Simulation summary

formula, symmetry, case, method, remark, result
NbTaAgLiO6, #146, -, DFT (LDA), -, V/N 11.1 Å³ per atom
AsSeBr, #160, -, r2SCAN+D3(BJ), -, hole effective mass mh* harmonically averaged over directions 0.681 mₑ
ordered MgSe0.5Te0.5, #122, -1.5% biaxial strain in the (100) plane, DFT (PBEsol), without LO-TO splitting, highest phonon wavenumber at q = 0 (without LO–TO splitting) 302 cm⁻¹
GaYO2S, #99, on the lattice of YAlO2S, WC, -, calculated band gap 2.27 eV
Sr3Al2O6, I4/mmm, -, DFT (PBEsol), -, frequency of the lowest Γ-point optical mode (negative values denote imaginary frequencies) 98.66 cm⁻¹
Ni2Al, #139, -, HISS, -, density of states within about 0.2 eV of the Fermi energy 0.354 states/eV per atom; average Fermi velocity 6.769 10⁵ m/s
AlRu4Nb3, #139, -, optB88-vdW, -, formation energy per atom -0.39 eV/atom
SrOBr, #12, -, DFT (LDA), doubtful, hole effective mass mh* harmonically averaged over directions 1.871 mₑ
D022 Ni3V, -, "+1.5% biaxial strain in the (001) plane, other dimensions held", MEAM (force field), -, E_strain 7.531 meV/atom; average in-plane stress (tensile positive) 6.439 GPa
Li4RbCsF6, #65, -, DFT (PBEsol), without LO-TO splitting, highest phonon wavenumber at q = 0 (without LO–TO splitting) 442 cm⁻¹
CdBaO2, #62, -, hybrid DFT (HSE06), -, calculated minimum direct band gap 2.383 eV
Hf2GaSb3, P-4m2, at 4.5 GPa, vdW-DF3-opt2, -, density of states within about 0.2 eV of the Fermi energy 0.363 states/eV per atom
SnAs, P63/mmc, -, DFT (r2SCAN), -, calculated band gap 0.00 eV
PbSnGe10, #8, -, DFT (PBEsol), -, formation energy per atom 0.09 eV/atom
HfIn2MgO6, #146, -, hybrid DFT (HSE06), -, calculated band gap 4.18 eV
BiZr2NaTe2, #166, -, DFT (LDA), -, density of states within about 0.2 eV of the Fermi energy 0.423 states/eV per atom
AuRhNb6, #200, -, HSE03, -, "ν (Hill average) 0.317; polycrystalline longitudinal elastic wave velocity vl 5.621 km/s; speed of sound (shear waves, polycrystal) 2.909 km/s; Debye temperature from elastic wave velocities 375.5 K"
ordered CdS0.6Se0.4, #119, -1% uniaxial strain along [001], Stillinger-Weber (force field), -, V/N 25.8 Å³ per atom
Al2GaIn2P3Sb2, #8, -, MACE-MPA-0 (machine-learned potential), -, K0 66 GPa
In3Ga3As4Bi2, #156, on the lattice of In3Ga3As4Sb2, DFT (r2SCAN), -, average distance from each atom to its closest neighbor 2.563 Å; average distance from the Bi site to its 4 nearest neighbors 2.736 Å
Mg5ZnSe2Te4, P3m1, -, PET-OMAD-S (machine-learned potential), -, V/N 29.9 Å³ per atom
BiHgLiF6, #143, -, DFT (PBEsol), -, theoretical density 8.007 g/cc; average distance from each atom to its closest neighbor 2.178 Å; unit-cell edge length a 5.807 Å; lattice parameter c 3.767 Å; average distance from the Li site to its 6 nearest neighbors 2.146 Å
ScRbO2, #194, +1% uniaxial strain along [1-100], DFT (r2SCAN), without LO-TO splitting, highest phonon wavenumber at q = 0 (without LO–TO splitting) 597 cm⁻¹
ZnHg2MgS4, #160, -, DFT (PBEsol), -, "elastic modulus C13 44.86 GPa; elastic modulus C33 103.8 GPa; elastic modulus C44 15.95 GPa; ν (Hill average) 0.365; polycrystalline longitudinal elastic wave velocity vl 3.949 km/s; speed of sound (shear waves, polycrystal) 1.819 km/s"
MgCa3Te4, #221, -, PET-OMAD-S (machine-learned potential), -, arithmetic mean of the Voigt and Reuss shear moduli 26.30 GPa; Young's modulus (Voigt–Reuss–Hill average) 63.88 GPa; highest Γ-point phonon frequency of the simulation cell 188.0 cm⁻¹; formation energy referenced to the Fm-3m phases of CaTe and MgTe 30.21 meV/atom; ν (Hill average) 0.214; polycrystalline longitudinal elastic wave velocity vl 3.988 km/s
Rh2Hf2AsP, #115, -, hybrid DFT (HSE06), -, calculated band gap 1.29 eV
PdNiMg2, #225, on the lattice of Mg2NiCu, vdW-DF-C09, -, calculated band gap 0.00 eV
ZrAl, #129, -, vdW-DF-cx, -, density of states within about 0.2 eV of the Fermi energy 0.873 states/eV per atom; average Fermi velocity 3.654 10⁵ m/s
Cu2HgGeSe2Te2, Fmm2, +1.6% biaxial strain in the (010) plane, PET-OMAD-S (machine-learned potential), -, V/N 25.9 Å³ per atom
AgNa3K4O4, #121, -, DFT (r2SCAN), -, highest Γ-point phonon frequency of the simulation cell 344.4 cm⁻¹; formation energy referenced to the P4/nmm phases of KNaO and KAgO 0.652 meV/atom
SrCaNI, R3m, -, RS-DDH, -, calculated minimum direct band gap 3.398 eV
α-tantalum hemicarbide, -, +3.6% shear strain between [11-20] and [1-100], OFR2, -, density of states within about 0.2 eV of the Fermi energy 0.240 states/eV per atom; E_strain 8.898 meV/atom; τ 5.654 GPa